First-principles data

We ran MACE-MPA-0 (machine-learned potential) on MgYZn2Pb (I-4m2) and found that its frequency of the lowest Γ-point optical mode (negative values denote imaginary frequencies) is 59.26 cm-1.